Calculated properties

Sn2GeSi4C3 in Cm
functional: OFR2
remark: doubtful: it includes the strain energy of another functional's geometry
energy of formation: 0.30 eV per atom

Zr3Ni4Ge4 in Immm, #71
functional: DFT (r2SCAN)
energy of formation: -0.77 eV per atom

Nb5MoN6 in P-31m, #162
functional: PET-MAD-S 1.6 (machine-learned potential)
energy of formation: -1.06 eV per atom

LaNiCu2 in P6_3/mmc, #194
functional: hybrid DFT (HSE06)
remark: doubtful: it includes the strain energy of another functional's geometry
energy of formation: -0.13 eV per atom

Cs2BaI4 in C2/m
functional: DFT (r2SCAN)
energy of formation: -2.04 eV per atom

Y2Pd2Ga in P4/mbm, #127
functional: hybrid DFT (HSE06)
remark: doubtful: it includes the strain energy of another functional's geometry
energy of formation: -0.98 eV per atom

Ba2Au2Sn in Immm, #71
functional: DFT (PBEsol)
energy of formation: -0.73 eV per atom

Ta2V2Si4As3P in I4mm
functional: hybrid DFT (HSE06)
energy of formation: -0.58 eV per atom

InGeTe3 in P-31m
functional: HSE06+D3(BJ)
remark: doubtful: it includes the strain energy of another functional's geometry
energy of formation: -0.23 eV per atom

LaY5As6 in C2/m, #12
functional: DFT (PBEsol)
energy of formation: -1.57 eV per atom

Cr2Rh3 in I4/mmm
functional: PET-OMat-S (machine-learned potential)
energy of formation: -0.09 eV per atom

LaAu2AgAl2 in P-3m1, #164
functional: rev-vdW-DF2
remark: doubtful: it includes the strain energy of another functional's geometry
energy of formation: -0.61 eV per atom

gadolinium niobate in C2/c, #15
functional: MACE-MPA-0 (machine-learned potential)
energy of formation: -3.25 eV per atom

HgGaTeI in P3m1, sheet, 1 layer
functional: r2SCAN+rVV10
energy of formation: -0.39 eV per atom

BaCuSnSb in Cmcm, #63
functional: PET-MAD-S 1.6 (machine-learned potential)
energy of formation: -0.61 eV per atom

HfZr3Ta4Nb4 in Cm
functional: PET-OMat-S (machine-learned potential)
energy of formation: 0.07 eV per atom